Computed values

Sr2InSn in Fm-3m, (110) surface, 8.5 Å film by DFT-r2SCAN -> mean NN distance 3.479 Å, film thickness (nucleus to nucleus) 5.944 Å, min. internuclear distance 3.428 Å
Pd2HfSi2 in I4/mmm, no. 139, (100) facet, 7.8-Å-thick slab by DFT-r2SCAN -> mean NN distance 2.439 Å, film thickness (nucleus to nucleus) 6.234 Å, min. internuclear distance 2.286 Å
Sn4Pt2Rh in R-3m, no. 166, (10-11) facet, 7.2-Å-thick slab by DFT-r2SCAN -> mean NN distance 2.669 Å, film thickness (nucleus to nucleus) 5.595 Å, min. internuclear distance 2.631 Å
InTi3 in Pm-3m, no. 221, (111) facet, 9.5-Å-thick slab by DFT-r2SCAN -> mean NN distance 2.819 Å, film thickness (nucleus to nucleus) 7.563 Å, min. internuclear distance 2.785 Å
Ti3Ba2Se8 in C2/m, no. 12, (110) facet, 6.6-Å-thick slab by DFT-r2SCAN -> mean NN distance 2.562 Å, film thickness (nucleus to nucleus) 4.483 Å, min. internuclear distance 2.338 Å
m-hafnium dioxide, (100) facet, 15.1-Å-thick slab by DFT-HSE06 -> mean NN distance 2.046 Å, film thickness (nucleus to nucleus) 14.32 Å, min. internuclear distance 1.949 Å
AlIn4P2As3 in Cm, no. 8, (010) facet, 6.3-Å-thick slab by DFT-HSE06 -> mean NN distance 2.503 Å, film thickness (nucleus to nucleus) 4.836 Å, min. internuclear distance 2.320 Å
Mo2TaCN2 in P-6m2, no. 187, (11-20) facet, 8.7-Å-thick slab by DFT-r2SCAN -> mean NN distance 2.122 Å, film thickness (nucleus to nucleus) 7.165 Å, min. internuclear distance 2.036 Å
In3Ni in P4_2/mnm, no. 136, (100) facet, 16.9-Å-thick slab by DFT-PBEsol -> mean NN distance 2.608 Å, film thickness (nucleus to nucleus) 15.53 Å, min. internuclear distance 2.486 Å
NiPd, (001) film, slab thickness ca. 9 Å, Miller indices {311} in the underlying cubic lattice, Co substitution at the outermost Pd positions by DFT-PBEsol -> mean NN distance 2.384 Å, z_max − z_min of the atomic positions 6.353 Å, separation between a replacement atom and the closest atom in the rest of the thin film 2.335 Å
Cr3CAs in Cmcm, no. 63, (110) facet, 11.2-Å-thick slab by DFT-r2SCAN (remark: not the ground state; doubtful) -> mean NN distance 2.060 Å, film thickness (nucleus to nucleus) 11.27 Å, min. internuclear distance 1.876 Å
Al4Cu2Ni3Pt in P3m1, no. 156, (11-20) facet, 4.0-Å-thick slab by DFT-r2SCAN -> mean NN distance 2.382 Å, film thickness (nucleus to nucleus) 2.283 Å, min. internuclear distance 2.335 Å